| Crystal | System | Theory | Remark | Initial-state ΔBE(B 1s) vs. defect-free crystal (single atom at r = 1.2 Å from defect center) [eV] | Initial-state B 1s core-level binding-energy shift relative to the perfect crystal, averaged over 2 atoms 2.2 Å from the defect center [eV] | Initial-state B 1s core-level binding-energy shift relative to the perfect crystal, averaged over 2 atoms 2.9 Å from the defect center [eV] | Initial-state ΔBE(B 1s) vs. defect-free crystal (single atom at r = 3.1 Å from defect center) [eV] | Initial-state B 1s core-level binding-energy shift relative to the perfect crystal, averaged over 2 atoms 3.5 Å from the defect center [eV] |
|---|---|---|---|---|---|---|---|---|
| h-boron nitride | pair made of a Be-on-B substitution and a B-on-N antisite defect, at the measured lattice, charge +3 | r2SCAN | such values missed their lab check, which had only other elements | 5.43 | 3.37 | 2.95 | 3.14 | 3.04 |